DFT results

## Br4I2K2LiSc (space group No. 87)
r2SCAN50 results
calculated bandgap energy: 7.11 eV

## CaCdTe2 (space group No. 123)
PBEsol+D3(BJ) results
average volume per atom: 27.9 Å^3/atom

## C15 Cr2Nb, uniaxial [110] strain of +1.2%
TASK results
mean density of states in a window of roughly ±0.2 eV centred on E_F: 0.943 states/eV per atom

## TaTi2S5Se (space group P3m1)
DFT-LDA results
average volume per atom: 18.2 Å^3/atom

## Mn3HgTe4 (space group P1), -1.5% uniaxial strain along [010]
r2SCAN meta-GGA results
highest zone-center phonon frequency of the computed cell: 191.9 cm^-1
largest single-site spin moment (m_max): 4.494 μ_B
strain energy: 1.142 meV atom⁻¹
uniaxial stress σ (positive in tension): -0.742 GPa

## AgLaSe3Sr (space group No. 63)
HSE12+SOC results
calculated minimum direct band gap: 2.782 eV

## SrAlO3 (space group Pm-3m), +1.5% shear strain between [110] and [001]
CHGNet 0.3.0 (machine-learned potential) results
minimum optical phonon frequency ω_min at the Γ point (imaginary modes negative): 141.8 cm^-1

## KHI2 (space group I4/mcm)
MACE-MPA-0 (machine-learned potential) results
average volume per atom: 35.7 Å^3/atom

## W2Mo2SSe7 (space group P3m1)
r2SCAN+rVV10 results
minimum optical phonon frequency ω_min at the Γ point (imaginary modes negative): 15.18 cm^-1

## Ni2SnTa (space group No. 225)
HSE06 hybrid DFT results
elastic stiffness c44: 101.9 GPa
Poisson's ratio (Voigt–Reuss–Hill average): 0.355
isotropic aggregate V_P: 4.875 km/s
polycrystalline shear wave velocity: 2.311 km/s
Debye temperature from elastic wave velocities: 318.3 K

## Zr4P2Se3S (space group Pm)
r2SCAN+D3(BJ) results
mean density of states in a window of roughly ±0.4 eV centred on E_F: 0.308 states/eV per atom
highest zone-center phonon frequency of the computed cell: 382.0 cm^-1
alloy formation enthalpy from the R-3m parent compounds Zr2PS2 and Zr2PSe2: 0.855 meV atom⁻¹

## AlN6Sc4Y (space group No. 47)
LAK results
remark: doubtful
effective mass of electrons: 0.31 m_e

## As4Te3 (space group R-3m), at 1.5 GPa
r2SCAN+D3(BJ) results
mean density of states in a window of roughly ±0.2 eV centred on E_F: 0.096 states/eV per atom

## NiAs-type NiTe (space group No. 194)
DFT-LDA results
mean density of states in a window of roughly ±0.2 eV centred on E_F: 0.524 states/eV per atom
average electron speed at the Fermi level: 5.395 10⁵ m/s

## Mo2Te8TiW (space group No. 25)
HSE06 hybrid DFT results
mean density of states in a window of roughly ±0.4 eV centred on E_F: 0.320 states/eV per atom

## C2Ge5Ta2Zr (space group No. 139)
DFT (PBEsol) results
mean density of states in a window of roughly ±0.4 eV centred on E_F: 0.707 states/eV per atom
highest zone-center phonon frequency of the computed cell: 948.5 cm^-1